Computed values

crystal; space group; system; theory; remark; top zone-centre optical mode [1/cm]
InGa3Te3S; P3m1; +1% biaxial strain in the (0001) plane; rVV10; without LO-TO splitting; 265
ScCo2B2; Fddd; -; SevenNet-l3i5 (machine-learned potential); "doubtful: it relaxed to a cell whose proportions differ from the given one's by over 8%; without LO-TO splitting"; 718
hexagonal intermetallic PdSn; P6_3/mmc; -; SOGGA; without LO-TO splitting; 229
monoclinic mercury vanadium oxide Hg2V2O7; C2/m; -; PBEsol; without LO-TO splitting; 895
tetragonal intermetallic Y2ZnGa3Al4; P-4m2; -; PET-OMAD-S (machine-learned potential); without LO-TO splitting; 367
trigonal hafnium tin sulfide Hf2SnS6; P-3m1; -; r²SCAN+D3(BJ); without LO-TO splitting; 364
Ba2AuAs; Fm-3m; -; PBEsol; without LO-TO splitting; 107
monoclinic Ba3NF3; P2_1/m; -; HSE06; without LO-TO splitting; 385
hcp Hf; P63/mmc; +1% biaxial strain in the (10-10) plane, other dimensions held; PET-MAD-S 1.6 (machine-learned potential); without LO-TO splitting; 100
cubic lead tin oxide Pb3SnO; Pm-3m; -; PBEsol; without LO-TO splitting; 107
rhombohedral In4ZnP4Se; R3m; -; PET-OMat-S (machine-learned potential); without LO-TO splitting; 338
orthorhombic intermetallic PdIn; Pnma; -; r2SCAN; without LO-TO splitting; 186
MgSnO3; P21/m; -; r²SCAN+D3(BJ); without LO-TO splitting; 768
hexagonal intermetallic YAl2; P6/mmm; under biaxial strain of +1% in the (0001) plane; MACE-MPA-0 (machine-learned potential); without LO-TO splitting; 324
orthorhombic intermetallic Nb3V2Cr; Cmmm; under biaxial strain of +1.2% in the (001) plane; HSE06; without LO-TO splitting; 281
orthorhombic ordered Mg0.4Zn0.6O; Imm2; -; PBEsol; without LO-TO splitting; 574
monoclinic NaSbO2; C2/c; -; MACE-MPA-0+D3(BJ) (machine-learned potential); "doubtful: it relaxed to a cell whose proportions differ from the given one's by over 8%; without LO-TO splitting"; 557
tetragonal strontium manganese tin oxide Sr2MnSnO6; I4/m; in the unit cell of Sr2TiSnO6; HSE06; without LO-TO splitting; 748
tetragonal intermetallic Pt2Pd3; I4/mmm; (110) biaxial strain, ε_∥ = +1.5%, ε_⊥ = 0; EAM (force field); without LO-TO splitting; 178
cubic intermetallic SrCaPtAu; F-43m; -; SG4; without LO-TO splitting; 183
orthorhombic SnHgCu2Se2Te2; Fmm2; -; SevenNet-0 (machine-learned potential); without LO-TO splitting; 178
orthorhombic cadmium tin bismuth antimonide CdSnBiSb; I2_12_12_1; -; PET-OMAD-S (machine-learned potential); without LO-TO splitting; 169
rhombohedral ordered CoGeS0.5Te1.5; R3m; in the unit cell of Sn2Ge2STe3; SevenNet-0 (machine-learned potential); without LO-TO splitting; 217
orthorhombic intermetallic Ca2Au3Ga; Pmm2; -; HSE06; without LO-TO splitting; 208